DFT (r2SCAN) predicts that Hf3ScN4 (space group Pm-3m) has an E_form of -2.03 eV/atom.